SevenNet-0 (machine-learned potential) predicts that Li8PbGeO8 (Amm2, #38) has a lowest optical phonon at the zone centre (negative if imaginary) of 80.59 cm⁻¹. r2SCAN gives hafnium aluminum carbide (Hf3AlC2) (P63/mmc, #194) (using the Ti3AlC2 cell parameters) a bulk modulus of 324 GPa.